Simulation summary

Compound & Symmetry & Method & Direction-averaged hole mass m$_{h}$ (harmonic mean) [m_0] \\
\hline
CdHgTe$_{8}$Zn$_{6}$ & P3m1 & AK13 & 0.412 \\